an O vacancy near the interface of Al2O3 on As-terminated In0.5Ga0.5As(001), 1.8 Å into the amorphous Al2O3 from interface 1, the upper As-terminated (001) face of In0.5Ga0.5As against Al2O3, total charge +1, reaction: H in the O vacancy → the vacancy + H on a nearby anion / HSE06 (remark: one path at one site in one model; an end point may not be fully relaxed; may include a change elsewhere in the stack; the path dips below its end; not checked against measurements) / reaction energy (final less initial state) 0.64 eV
threefold-coordinated Si atom (O_3≡Si•) near the interface of SiO$_{2}$ on polar 4H-SiC faces, 4.6 Å into the amorphous SiO2 from interface 1, the Si face, (0001), of 4H-SiC against SiO2, total charge 0, reaction: Si• + HF → Si-F + H / LC-ωPBE (remark: one path at one site in one model; the released atom ends up bonded, not free; an end point may not be fully relaxed; the reactants have a lower arrangement; not checked against measurements) / reaction energy (final less initial state) -3.39 eV